{"compound": "Bi in place of Si at the interface of NiSi(001) on Si(001)", "system": "1.12×10¹⁴ per cm²", "method": "HSE06 hybrid DFT", "remark": "a lone dopant may differ; an idealized interface; the same calculation in r2SCAN failed its lab check", "electron Schottky barrier height [eV]": 0.78, "p-type SBH [eV]": 0.37}
{"compound": "VRh3(110)/HoNiSb(110) stack", "method": "r2SCAN+rVV10", "minimum atom–atom distance between film and substrate [Å]": 2.39, "interfacial dipole [eV]": 0.41}
{"compound": "ZnO(0001)/Pt3Zn interface", "method": "r2SCAN with HSE06 band edges", "remark": "this method failed its lab check", "Ec − EF at the interface [eV]": 0.72, "EF − Ev at the interface [eV]": 1.77}
{"compound": "R3m CsGeI3(11-20) on Pnma MoO3(100)", "method": "r2SCAN+rVV10 with HSE06 band edges", "band offset VBM(film) − VBM(substrate) [eV]": 3.41, "band offset CBM(film) − CBM(substrate) [eV]": 1.28}
{"compound": "1L-PdSe2/Ag(110) interface", "method": "r2SCAN+rVV10 with HSE06 band edges", "remark": "the sheet didn't stay whole; this method failed a lab check: a barrier's change between two contacts, against spectra", "Ec − EF at the interface [eV]": 0.73, "EF − Ev at the interface [eV]": 1.515}
{"compound": "Ba0.5Sr0.5Hf0.25Ge0.75O3/Bi0.5La0.5ScO3 heterojunction grown on Bi0.5La0.5ScO3(001)", "method": "a dielectric-dependent hybrid with spin–orbit coupling", "remark": "this method failed a lab check: barrier for electrons", "band offset CBM(second layer) − CBM(first layer) [eV]": 1.143}
{"compound": "ZnTe(110)/CdZnTe2(100) [zincblende (110)], coincidence cell 4", "method": "r2SCAN+rVV10 with dielectric-dependent hybrid r2SCAN band edges", "remark": "this method missed its lab check", "band offset VBM(film) − VBM(substrate) [eV]": -0.26, "band offset CBM(film) − CBM(substrate) [eV]": 0.23}
{"compound": "AgGaSe2(110)/AgAlSe2(110), coincidence cell 2", "method": "r2SCAN+rVV10 with dielectric-dependent hybrid r2SCAN band edges", "remark": "not checked against measurements", "band offset VBM(film) − VBM(substrate) [eV]": 0.43, "band offset CBM(film) − CBM(substrate) [eV]": -0.75}
{"compound": "Ge(001)/SrSi interface", "method": "r2SCAN with HSE06 band edges", "Ec − EF at the interface [eV]": 0.48, "EF − Ev at the interface [eV]": 0.17}
{"compound": "Sb in place of Si at the interface of SiO2 on Si(001), rough model", "system": "0.84×10¹⁴ per cm²", "method": "r2SCAN meta-GGA", "remark": "an idealized interface; this method failed its lab check", "energy change on moving the impurity from bulk silicon to the interface [eV]": -0.13}
{"compound": "6H-SiC(0001)/ScPd3 interface", "method": "r2SCAN with HSE06 band edges", "remark": "this method failed its lab check", "Ec − EF at the interface [eV]": 1.25, "EF − Ev at the interface [eV]": 1.65}
{"compound": "MoTa on amorphous HfSiO4", "method": "r2SCAN meta-GGA", "remark": "a learned potential made the glass; this method failed a lab check: effective work function on HfO₂", "effective metal work function [eV]": 4.239}
{"compound": "Cl as an interstitial at the interface of TiN(001) on Si(001)", "system": "1.35×10¹⁴ per cm²", "method": "HSE06 hybrid DFT", "remark": "the contact is strongly strained; a lone dopant may differ; an idealized interface; the same calculation in r2SCAN failed its lab check", "energy of an interstitial in Si away from the interface, relative to the main interface site [eV]": 3.42, "relative energy when substituting for Si in the first Si atomic layer (main interface site = 0) [eV]": 0.05, "energy difference, interfacial interstitial minus principal interface site [eV]": 0.00, "energy difference, bulk interstitial in TiN minus principal interface site [eV]": 10.29}
{"compound": "Si0.4Zr0.6O2/1L-WSe2 gate stack", "method": "r2SCAN meta-GGA", "remark": "a learned potential made the glass; this method failed its lab check", "dielectric film density [g/cm^3]": 3.829, "optical permittivity of the dielectric": 3.316}
{"compound": "P6/mmm TaB2(10-12) on P4/nmm SrTiN2(001)", "method": "r2SCAN+rVV10 with HSE06 band edges", "remark": "this method failed a lab check: a barrier's change between two metals on one substrate", "Ec − EF at the interface [eV]": 0.12, "EF − Ev at the interface [eV]": 1.80}
{"compound": "TiN(001) on YOF(0001) (rhombohedral oxyfluoride structure)", "method": "r2SCAN+rVV10", "remark": "this method failed a lab check: a work of adhesion's change between two substrates", "work of separation [J/m^2]": 0.47, "work of adhesion (capped at twice the metal surface energy) [J/m^2]": 0.47, "contact angle (CA) [degrees]": 138}
{"compound": "4H-SiC(000-1)/TiNi2Ga interface", "method": "r2SCAN with HSE06 band edges", "remark": "this method failed its lab check", "Ec − EF at the interface [eV]": 1.37, "EF − Ev at the interface [eV]": 1.77}
{"compound": "Ni2Si(001)/Bi2Ti4O11(100) stack", "method": "r2SCAN+rVV10", "minimum atom–atom distance between film and substrate [Å]": 1.62, "interfacial dipole [eV]": 1.23}
{"compound": "Fm-3m Ca(110) on I-42d AgGaTe2(101)", "method": "r2SCAN+rVV10", "remark": "this method failed a lab check: work of separation", "work of separation [J/m^2]": 1.83}
{"compound": "AlN(0001)/ZrNi interface", "method": "r2SCAN with HSE06 band edges", "remark": "this method failed its lab check", "Ec − EF at the interface [eV]": 2.70, "EF − Ev at the interface [eV]": 2.91}
{"compound": "NbIr3 on 4H-SiC(0001)", "method": "r2SCAN with HSE06 band edges", "remark": "this method failed its lab check", "Ec − EF at the interface [eV]": 1.79, "EF − Ev at the interface [eV]": 1.35}
{"compound": "crystalline W3Al on amorphous ZrO2 with 2 O/nm² between them", "method": "r2SCAN with HSE06 band edges", "remark": "a learned potential made the glass; doubtful", "EF − Ev at the interface [eV]": 3.886}
{"compound": "Au(111)/BiTaO4(010) stack", "method": "r2SCAN+rVV10", "remark": "this method failed a lab check: work of separation", "work of separation [J/m^2]": 0.47}
{"compound": "largely disordered LuPt on amorphous HfO2", "method": "r2SCAN meta-GGA", "remark": "a learned potential made the glass", "electrode work function (WF) after interface cleavage [eV]": 3.170, "work of separation with slabs frozen at the interface geometry [J/m^2]": 3.943}
{"compound": "I4/mcm Ta5Ge3(110) on P-4m2 InGaSb2(100) [zincblende (110)]", "method": "r2SCAN+rVV10 with HSE06 band edges", "remark": "this method failed a lab check: a barrier's change between two metals on one substrate", "Ec − EF at the interface [eV]": -0.10, "EF − Ev at the interface [eV]": 0.21}
{"compound": "Mo2N(001) deposited on CaSe(100)", "method": "r2SCAN+rVV10 with HSE06 band edges", "remark": "this method failed a lab check: a barrier's change between two metals on one substrate", "Ec − EF at the interface [eV]": 0.46, "EF − Ev at the interface [eV]": 2.39}
{"compound": "Amm2 KNbO3(010) on P43212 Cu2S(100)", "method": "r2SCAN+rVV10 with HSE06 band edges", "band offset VBM(film) − VBM(substrate) [eV]": -2.38, "band offset CBM(film) − CBM(substrate) [eV]": -0.41}
{"compound": "diamond(110)/RhSn2 interface", "method": "r2SCAN with HSE06 band edges", "remark": "this method failed its lab check", "Ec − EF at the interface [eV]": 4.07, "EF − Ev at the interface [eV]": 1.23}
{"compound": "TiAl(101)/Cs2ZrCl6(111) stack", "method": "r2SCAN+rVV10", "minimum atom–atom distance between film and substrate [Å]": 2.64, "interfacial dipole [eV]": 1.23}
{"compound": "Ru(0001) on α-silicon nitride-structured Si3N4(0001)", "method": "r2SCAN+rVV10", "remark": "this method failed its lab check", "work of separation [J/m^2]": 2.57, "work of adhesion (capped at twice the metal surface energy) [J/m^2]": 2.57, "contact angle (CA) [degrees]": 102}
{"compound": "Zr(0001) deposited on Ge2As2Te5(0001)", "method": "r2SCAN+rVV10 with HSE06 band edges", "remark": "this method failed a lab check: a barrier's change between two metals on one substrate", "Ec − EF at the interface [eV]": -0.06, "EF − Ev at the interface [eV]": 0.51}
{"compound": "MgAu on 6H-SiC(0001)", "method": "r2SCAN with HSE06 band edges", "remark": "this method failed its lab check", "Ec − EF at the interface [eV]": 1.11, "EF − Ev at the interface [eV]": 1.80}